DFT results

Within MACE-MPA-0 (machine-learned potential), CrFe₂S₄ (space group Cm, #8) is found to have a lowest optical phonon at the zone centre (negative if imaginary) of 113.3 cm⁻¹.

Within PET-MAD-S 1.6 (machine-learned potential), CaYAu2Sn2 (space group P-3m1) is found to have a lowest optical phonon at the zone centre (negative if imaginary) of -65.16 cm⁻¹.

Ni₂CoSn (space group F4̄3m, #216) was studied in SevenNet-0 (machine-learned potential), where its lowest optical phonon at the zone centre (negative if imaginary) equals 128.9 cm⁻¹.

C₃H₂₀Cl₂N₂O₅Pt (space group P1̄, #2) was studied in r²SCAN+D3(BJ), where its lowest optical phonon at the zone centre (negative if imaginary) equals -128.5 cm⁻¹.

Ba₂Pt₃CuSn₄ (space group P4̄m2, #115) was studied in PET-OMat-S (machine-learned potential), where its lowest optical phonon at the zone centre (negative if imaginary) equals -35.55 cm⁻¹.

Within MACE-MPA-0 (machine-learned potential), Ti8Rh (space group I4/mmm) is found to have a lowest optical phonon at the zone centre (negative if imaginary) of -84.17 cm⁻¹.

Rh₃Ag₂Cu₂ (space group I4mm, #107) was studied in SevenNet-0 (machine-learned potential), where its lowest optical phonon at the zone centre (negative if imaginary) equals 52.09 cm⁻¹.

Pt₃PdCo₄ (space group P4mm, #99) was studied in PET-OMat-S (machine-learned potential), where its lowest optical phonon at the zone centre (negative if imaginary) equals 55.14 cm⁻¹.

Cd₂GeSe₄ (space group I4̄2m, #121) was studied in MACE-MPA-0 (machine-learned potential), where its lowest optical phonon at the zone centre (negative if imaginary) equals 49.96 cm⁻¹.

Within CHGNet 0.3.0+D3(BJ) (machine-learned potential), CH₇F₅N₆O₂S (space group P1̄, #2) (at a pressure of 2 GPa) (remark: doubtful: it relaxed to a cell whose proportions differ from the given one's by over 8%) is found to have a lowest optical phonon at the zone centre (negative if imaginary) of 54.37 cm⁻¹.

Within MACE-MPA-0 (machine-learned potential), BaAuBiS₃ (space group P2₁/m, #11) is found to have a lowest optical phonon at the zone centre (negative if imaginary) of 19.21 cm⁻¹.

Sc₃Rh₂Pt (space group P4/mmm, #123) was studied in HISS, where its lowest optical phonon at the zone centre (negative if imaginary) equals 88.46 cm⁻¹.

BaTiP2 (space group R-3m) was studied in HSE06, where its lowest optical phonon at the zone centre (negative if imaginary) equals 109.7 cm⁻¹.

Within MACE-MPA-0 (machine-learned potential), LaMn₂Sn₂ (space group I4/mmm, #139) (remark: not the ground state) is found to have a lowest optical phonon at the zone centre (negative if imaginary) of 76.13 cm⁻¹.

CO₂ (carbon dioxide) (space group Pbcn, #60) (at a pressure of 3 GPa) was studied in r²SCAN+D3(BJ), where its lowest optical phonon at the zone centre (negative if imaginary) equals -38.18 cm⁻¹.

Ca₂TaIr₄Si₃ (space group P4̄m2, #115) was studied in HSE06, where its lowest optical phonon at the zone centre (negative if imaginary) equals 59.61 cm⁻¹.